Computed values

## Al3PAs2 in Imm2
DFT (PBEsol) results
calculated E_gap: 1.31 eV

## CdZn3SO3 in Pm, +0.75% biaxial strain in the (001) plane
HSE06@PBE results
calculated E_gap: 1.50 eV

## ordered AlP0.25As0.75 in Cm, monoclinic, (001) biaxial strain, ε = -2.25%
GW (G0W0@PBE) results
calculated E_gap: 2.21 eV

## tantalum tungsten tin sulfide (TaWSn2S8) in Pmm2, orthorhombic
PBE+D3(BJ) results
calculated E_gap: 0.00 eV